First-principles data

hybrid DFT (HSE06) run on Hf3SnO8 in P-4m2 finished: calculated band gap = 4.14 eV
mBEEF run on TiMoPtSi3 in Amm2 finished: density of states within about 0.2 eV of the Fermi level = 0.501 states/eV per atom
RPA@PBEsol run on Ni3Fe2Co in Cm (remark: doubtful: it includes the strain energy of another functional's geometry) finished: formation energy = -0.03 eV/atom
optB88-vdW run on PdNi2Ge4 in R-3m (remark: doubtful: it includes the strain energy of another functional's geometry) finished: formation energy = -0.15 eV/atom
DFT (r2SCAN) run on HgMn2Zn2STe4 in P1 finished: magnetic moment = 1.00 μB/atom
PET-OMat-S (machine-learned potential) run on Sc2TaCo in Imm2 (remark: without LO-TO splitting) finished: highest zone-center phonon = 241 cm-1
MACE-MPA-0 (machine-learned potential) run on MgTiAg4 in Cmmm, +1.5% uniaxial strain parallel to [100] finished: energy relative to the unstrained cell = 1.776 meV/atom, uniaxial stress, positive in tension = 2.122 GPa
DFT-PBEsol run on WMnFeGa in F-43m finished: density of states within about 0.4 eV of the Fermi level = 0.395 states/eV per atom
DFT (r2SCAN) run on HgCd6S3Se4 in R3m finished: volume = 22.0 Å³/atom
DFT (r2SCAN) run on CsO2Cl in Cmcm, -1.5% biaxial strain in the (100) plane finished: electron effective mass = 0.78 m_e
DFT (r2SCAN) run on K2BaSiSe4 in I-42m finished: hole mass (harmonic mean over directions) = 1.093 m_e
hybrid DFT (HSE06) run on Ba2Ag2Te2Se in C2/m finished: calculated band gap = 2.01 eV
HSE06+BSE run on lutetium(III) sulfide (Lu2S3) in R-3m (remark: doubtful) finished: binding energy of the lowest direct exciton = 0.317 eV, energy of the lowest bright exciton = 3.251 eV
LAK run on VO2 in Pbcn finished: density of states within about 0.4 eV of the Fermi level = 0.269 states/eV per atom, spin polarisation near the Fermi level = 99.99 %, largest spin moment on one atom = 1.135 μB
hybrid DFT (HSE06) run on FeCo4Pt6Rh in Pmm2 finished: density of states within about 0.4 eV of the Fermi level = 0.399 states/eV per atom, spin polarisation near the Fermi level = -34.24 %, largest spin moment on one atom = 3.669 μB
PET-OMat-S (machine-learned potential) run on MoNiCu5 in Cm finished: bulk modulus = 168 GPa
DFT-PBEsol run on tellurium trioxide (TeO3) in R-3c, uniaxial ε_[0001] = -2.4%, ε⊥ = 0 finished: hole mass (harmonic mean over directions) = 2.305 m_e, energy relative to the unstrained cell = 5.564 meV/atom, uniaxial stress, positive in tension = -6.418 GPa
DFT (LDA) run on MgCdZn2O4 in R3m finished: volume = 12.4 Å³/atom
SevenNet-l3i5+D3(BJ) (machine-learned potential) run on C6H9InF3NO in P2_1/c (remark: without LO-TO splitting) finished: highest zone-center phonon = 3488 cm-1
DFT (r2SCAN) run on V2InC in P63/mmc finished: formation energy = -0.46 eV/atom
rev-vdW-DF2 run on VPt3Se6Te2 in P3m1, +1% uniaxial strain parallel to [11-20] finished: volume = 21.9 Å³/atom
DFT (r2SCAN) run on BaAg2SnSSe3 in Cm finished: volume = 27.5 Å³/atom
DFT-PBEsol run on SnGe3Pb6 in R3m finished: volume = 34.7 Å³/atom
r2SCAN-L run on ordered AgSn0.5Ge0.5SiP3 in P1, P1 configuration, 43% heteroatomic pairs finished: density of states within about 0.4 eV of the Fermi level = 0.105 states/eV per atom